| Compound | Space group | Method | Remark | Result |
|---|---|---|---|---|
| ordered Mg0.25Zn0.75Te | I-42m, #121 | r²SCAN | - | mass density 5.08 g/cc; E_hull (compound itself excluded from the hull) 13 meV/atom; cohesive energy per atom 2.58 eV atom⁻¹ |
| R-3m KLaTe2(10-14) on F-43m CdTe(110) | - | r2SCAN+rVV10 with HSE06 band edges | - | barrier height for holes going from KLaTe2 to CdTe -0.306 eV; barrier height for electrons going from CdTe to KLaTe2 0.362 eV |
| Fm-3m Mg2Si(110) on Fm-3m NaI(100), fit 3 | - | r2SCAN+rVV10 | - | ideal work of separation 0.265 J m⁻²; shortest distance across the interface 3.16 Å; interfacial dipole 0.716 eV |
| Ga2O3(0001) (corundum structure) covered by Au(001) | - | r2SCAN+rVV10 | this method failed a lab check: a work of adhesion's change between two substrates | ideal work of separation 1.02 J m⁻²; adhesion energy W_ad (capped at twice the metal's surface energy) 1.02 J m⁻²; Young–Dupré contact angle 105 degrees |
| InP/InxGa1−xP (x = 0.6875), pseudomorphic on In0.6875Ga0.3125P(001) | - | HSE06 + SOC | - | barrier height for electrons going from InP to In0.6875Ga0.3125P 0.122 eV; barrier height for holes going from InP to In0.6875Ga0.3125P 0.0956 eV; calculated band gap of InP 1.41 eV; calculated band gap of In0.6875Ga0.3125P 1.63 eV |
| orthorhombic InS(010) on a tetragonal Bi2O2Te(103) substrate, fit 2 | - | r2SCAN+rVV10 | - | ideal work of separation 1.04 J m⁻²; shortest distance across the interface 2.22 Å; interfacial dipole 1.58 eV |
| cubic LuPd(100) on a trigonal CaSb2O6(10-12) substrate | - | r2SCAN+rVV10 | - | shortest distance across the interface 2.09 Å; interfacial dipole -0.480 eV |
| CaHg3 | P63/mmc, #194 | r²SCAN | - | magnetization M 0.00 μ_B/atom |
| cubic TiN(100) on a B2 TlCl(110) substrate | - | r2SCAN+rVV10 | - | shortest distance across the interface 2.68 Å; interfacial dipole -0.313 eV |
| Ga3Zr on amorphous HfO2 | - | r²SCAN | a learned potential made the glass | Φ_m,vac (separated metal slab) 4.06 eV; rigid work of separation 1.11 J m⁻² |
| orthorhombic KO(110) on a cubic GaAs(110) substrate | - | r2SCAN+rVV10 | - | ideal work of separation 0.467 J m⁻²; shortest distance across the interface 1.93 Å; interfacial dipole -2.12 eV |
| P-421m BaTe3(100) on R-3m RbPrSe2(0001) | - | r2SCAN+rVV10 with HSE06 band edges | 4f levels left out | barrier height for holes going from BaTe3 to RbPrSe2 -0.586 eV; barrier height for electrons going from RbPrSe2 to BaTe3 -1.72 eV |